DFT results

wurtzite GaN, complex of Ga-site Mn and Ga-site Si, charge 0, spin 5/2, about Cs symmetry, nucleus: Ga with 4 N at 1.90 to 2.03 Å, 3.17 Å from the atom with the most spin, mean of 2 alike / HSE06 / quadrupole coupling eQVzz/h of ⁶⁹Ga: 17.2 MHz / field-gradient asymmetry η: 0.78 / net spin on the atom (in its Voronoi cell): 0.007 electrons / net s spin on the atom (in its PAW sphere): 0.002 electrons / net p spin on the atom (in its PAW sphere): 0.002 electrons / net d spin on the atom (in its PAW sphere): 0.002 electrons